- (2×1)-reconstructed Si(001) slab with the remaining surface sites capped by Cl atoms, reaction SiH3Cl(g) → SiH3* + Cl* (dissociative adsorption) at the two atoms of one dimer (bare Si and bare Si), 2.36 nm² surface cell: r2SCAN+rVV10 Si-Si distance at the transition state (a bond that the reaction forms) 2.93 Å, TS bond length of the new Cl-Si bond 2.23 Å, TS bond length of the scissile Si-Cl bond 2.32 Å
- H-precovered Si(001)-(2×1), reaction site excepted, with one C atom in the subsurface directly under the site, reaction Si2H6(g) → SiH3* + SiH3* (dissociative adsorption) at the two atoms of one dimer (bare Si and bare Si), surface cell area 2.36 nm²: r2SCAN+rVV10 Si-Si distance at the transition state (a bond that the reaction forms, shorter of two) 2.56 Å, Si-Si distance at the transition state (a bond that the reaction forms, longer of two) 2.90 Å, d(Si–Si) at the TS (bond cleaved) 2.42 Å, lower limit of the transition-state imaginary frequency 233 cm⁻¹